At the DFT (r2SCAN) level, La5ZnIn4 (space group #123) shows a formation energy of -0.6 eV per atom.
At the DFT (r2SCAN) level, Ce5Mg8Ge8 (space group #12) shows a formation energy of -0.6 eV per atom.
According to DFT (r2SCAN), BaCaAu2Sn2 (space group #164) has a formation energy of -0.8 eV per atom.
According to DFT (r2SCAN), Cs2PbZr3O8 (space group #160) has a formation energy of -2.9 eV per atom.
At the DFT (r2SCAN) level, VCr8 (space group #139) shows a formation energy of 0.0 eV per atom.
At the r2SCAN+rVV10 level, Bi3AsTe2 (space group #15) shows a formation energy of 0.0 eV per atom.
According to DFT (r2SCAN), Pd8TeSe2 (space group #12) has a formation energy of -0.2 eV per atom.
According to DFT (r2SCAN), Ba2AgZn4Al3 (space group #115) has a formation energy of -0.2 eV per atom.
At the DFT (r2SCAN) level, Ag2Au3Ga2 (space group #12) shows a formation energy of -0.1 eV per atom.
At the DFT (r2SCAN) level, SrPd2Al2 (space group #139) shows a formation energy of -0.8 eV per atom.
At the DFT (r2SCAN) level, Zn2Te3O7(TeO3) (space group #62) shows a formation energy of -1.2 eV per atom.
According to r2SCAN+rVV10, CsRbCuAs (space group #40) has a formation energy of -0.4 eV per atom.